Computed values

Crystal  Case  Method  Remark  Result
hydroxyl-terminated monoclinic HfO2(-111) with 2.3 terminal and 2.3 bridged OH per nm²  band of the Hf-O stretch of OH bonded to Hf (one mode per cell) at the reacting site before the step O-H* + MoOCl4 → O-MoOCl3* + HCl, cell area 1.3 nm²  DFT-PBEsol  not checked against measurements; other bonds also changed, which the equation doesn't show; less sure, as it couples to atoms that were held  per-cell infrared absorption intensity for light polarized normal to the surface 22 km/mol
adsorbate-free AlN(10-10)  band of the C-H stretch of CH3 bonded to N (the 4th highest in wavenumber of 6 such; 2 modes per cell) at the reacting site after the step Hf(NMe2)4 → Hf(NMe2)3* + NMe2*, cell area 0.9 nm²  DFT-PBEsol  not checked against measurements; the product may have lower forms  per-cell infrared absorption intensity for light polarized normal to the surface 23 km/mol
InGaZnO4 (amorphous, surface OH: 6.9 nm⁻²)  band of the antisymmetric C-H stretch of CH3 bonded to C (6 modes per cell) at the reacting site after the step O-H* + Si(OEt)4 → O-Si(OEt)3* + EtOH, cell area 1.2 nm²  rev-vdW-DF2  not checked against measurements; one small patch, and a learned potential made the glass; the product may have lower forms  per-cell infrared absorption intensity for light polarized normal to the surface 41 km/mol
OH-terminated α-cristobalite SiO2(101) with 4.9 single Si-OH groups per nm²  band of the wag of CH2 bonded to C and Zn (mixed with the rock of CH3 bonded to C; one mode per cell) at the reacting site after the step O-SiMe3* + ZnEt2 → O-ZnEt* + SiMe3Et (earlier: SiMe3(NMe2) binds at O-H and loses NMe2 as HNMe2), cell area 1.6 nm²  DFT-PBEsol  not checked against measurements; the product may have lower forms; rough, from few k-points  in-plane IR intensity per cell (x + y) 1.5 km/mol
β-Si3N4(0001) functionalized with NH2 at 6.0/nm² and NH at 6.0/nm²  band of the bend of NH bonded to Ru and Si (mixed with the bend of CH bonded to two C and Ru; the higher in wavenumber of 2 such; one mode per cell) at the reacting site after the step N-H* + Ru(EtCp)(dmpd) → N-Ru(EtCp)* + Hdmpd (dmpd = 2,4-dimethylpentadienyl), cell area 1.5 nm²  DFT-PBEsol  not checked against measurements; the product may have lower forms  per-cell infrared absorption intensity for light polarized normal to the surface 17 km/mol
OH-terminated 4H-SiC(0001) (one OH per surface Si atom)  band of the torsion of OH bonded to Si (one mode per cell) at the reacting site after the step O-H* + Hf(NMe2)4 → O-Hf(NMe2)3* + HNMe2, cell area 1.0 nm²  r²SCAN+rVV10  not checked against measurements; an idealized termination; the product may have lower forms  per-cell infrared absorption intensity for light polarized normal to the surface 31 km/mol
bare Si(100), with buckled dimers (p(2×2))  band of the symmetric Si-C stretch of CH3 bonded to Si (one mode per cell) at the reacting site after the step SiMe3Cl → SiMe3* + Cl*, 1.2 nm² cell  r²SCAN+rVV10  not checked against measurements; the product may have lower forms  per-cell infrared absorption intensity for light polarized normal to the surface 3.8 km/mol
Ru(0001) with hcp-site O at one-quarter-monolayer coverage in a (2×2) arrangement  band of the antisymmetric Ru-O stretch of O bonded to C and three Ru (one mode per cell) at the reacting site after the step MeOH → OMe* + H* (MeOH dissociates at a bond to H), cell area 1.0 nm²  r²SCAN+rVV10  not checked against measurements; the product may have lower forms  per-cell infrared absorption intensity for light polarized normal to the surface 0.2 km/mol
hydroxylated α-Al2O3(0001) slab bearing 15.3 bridging OH per square nanometer of surface  band of the antisymmetric Al-O stretch of OH bonded to three Al (mixed with the skeletal bend at Al bonded to six O; one mode per cell) at the reacting site after the step O-SiMe3* + AlMe3 → O-AlMe2* + SiMe4 (earlier: SiMe3(NMe2) binds at O-H and loses NMe2 as HNMe2), cell area 1.4 nm²  r²SCAN+rVV10  not checked against measurements; the product may have lower forms; less sure, as it couples to atoms that were held  per-cell infrared absorption intensity for light polarized normal to the surface 10 km/mol
bare bixbyite In2O3(111)  band of the Hf-Cl stretch of Cl bonded to Hf (mixed with the In-O stretch of O bonded to Hf and two In; the higher in wavenumber of 2 such; one mode per cell) at the reacting site after the step HfCl4 → HfCl3* + Cl*, cell area 1.8 nm²  rev-vdW-DF2  not checked against measurements; the product may have lower forms  per-cell infrared absorption intensity for light polarized normal to the surface 9.6 km/mol
pristine m-ZrO2(-111) surface  band of the antisymmetric deformation of CH3 bonded to Si (mixed with the antisymmetric deformation of CH3 bonded to N; 7 modes per cell) at the reacting site after the step SiMe3(NMe2) → SiMe3* + NMe2*, cell area 1.3 nm²  rev-vdW-DF2  not checked against measurements; the product may have lower forms  per-cell infrared absorption intensity for light polarized normal to the surface 5.9 km/mol
Ir(111) (clean)  band of the antisymmetric C-H stretch of CH3 bonded to N (mixed with the C-H stretch of CH3 bonded to N; the 2nd highest in wavenumber of 3 such; 9 modes per cell) at the reacting site after the step Ti(NMe2)4 → Ti(NMe2)3* + NMe2*, cell area 1.0 nm²  r²SCAN+rVV10  not checked against measurements; the product may have lower forms  per-cell infrared absorption intensity for light polarized normal to the surface 36 km/mol
Mo(110) (clean)  band of the antisymmetric deformation of CH3 bonded to three Mo (2 modes per cell) at the reacting site after the step AlMe3 → AlMe2* + Me*, cell area 1.1 nm²  DFT-PBEsol  not checked against measurements; the product may have lower forms  per-cell infrared absorption intensity for light polarized normal to the surface 6.8 km/mol
bare W(110)  band of the skeletal bend at CH bonded to two C and Ru (the lower in wavenumber of 2 such; 2 modes per cell) at the reacting site after the step RuCp2 → Ru(C5H5)* + C5H5*, 1.1 nm² cell  r²SCAN+rVV10  not checked against measurements; the product may have lower forms  per-cell infrared absorption intensity for light polarized normal to the surface 0.1 km/mol
Si0.5Ge0.5(100) surface with OH on the dimer Si and H on the dimer Ge, in a zigzag pattern along each row  band of the O-H stretch of weakly hydrogen-bonded OH bonded to Si (2 modes per cell) at the reacting site after the step O-H* + SiMe3(NMe2) → O-SiMe3* + HNMe2, cell area 1.2 nm²  rev-vdW-DF2  not checked against measurements; one random arrangement of the alloy; the product may have lower forms  per-cell infrared absorption intensity for light polarized normal to the surface 34 km/mol